Within r²SCAN, an intermetallic TaCu5(110) slab [P4/mmm, tetragonal] (7.7 Å film) is found to have a workfunction of 4.53 eV. Within HSE06, a neutral nickel vacancy (Vac_Ni) (site 4 of 7) in intermetallic V2Ni13 [P-1, triclinic] (30-atom cell, Ni-rich) (remark: doubtful: it includes the strain energy of another functional's geometry) is found to have an E_f of 1.32 eV. intermetallic Mg4Au6InHg [P2/m, monoclinic] was studied in GAM, where its formation energy equals -0.23 eV per atom. A neutral barium-on-titanium antisite defect (BaTi) in Ba3Ti2SnO9 (barium titanium tin oxide) [Cmm2, orthorhombic] (30-atom cell, from the pure elements) was studied in PET-OMat-S (machine-learned potential), where its E_f equals 8.05 eV. Within HSE06+D3(BJ), a freestanding sheet of VPt2SSe5 [Cm, monoclinic] (2 layers) (remark: doubtful: this k-mesh is coarse for a metal) is found to have an ionisation energy of 5.76 eV. A thin (101)-oriented layer of Ta4GeSi (about 8 Å thick, with Ti for the outermost Ge) was studied in PBEsol, where its calculated band gap equals 0.00 eV. The (100) face of FrCuO (francium copper oxide) [Cmcm, orthorhombic] (9.1 Å film) was studied in HSE06, where its calculated min. direct gap equals 1.530 eV. an intermetallic TiPt2Al(110) slab [P4/mmm, tetragonal] (8.0 Å film) was studied in HISS+SOC, where its workfunction equals 4.69 eV. BeHg3S4 (beryllium mercury sulfide) [Cm, monoclinic] was studied in HISS, where its calculated maximum bandgap in the neighbourhood of the Fermi energy equals 1.526 eV and its calculated E_gap (HOMO-LUMO) equals 1.526 eV. intermetallic YAuBi2 [C2/m, monoclinic] was studied in AM05, where its density of states within about 0.4 eV of the Fermi energy equals 0.435 states/eV per atom. Nb4W3 [Cm] was studied in PBEsol, where its θD^el equals 317.0 K. Within HSE06, phosphorus substituting for tin (PSn) in ilmenite-type CdSnO3 (1 in 8) (remark: doubtful: it includes the strain energy of another functional's geometry) is found to have a substitution energy of 0.31 eV. Ag substituting for Mo (site 1 of 2) in delta-MoN [P63mc] (1 in 16) was studied in r²SCAN, where its density of states within about 0.4 eV of the Fermi energy equals 0.389 states/eV per atom. intermetallic CoNi2Al4 [R-3m, rhombohedral] was studied in r²SCAN, where its cell parameter a equals 4.003 angstrom and its lattice parameter c equals 19.39 angstrom. Within LDA, the (001) surface of Mn2Ge [I4/mmm] (12.3 Å film) is found to have a net magnetic moment μ of 0.97 μB per atom. Within r²SCAN, Ca substituting for Zn in wurtzite ZnSe [P63mc] (1 in 24) is found to have a substitution energy of -1.80 eV.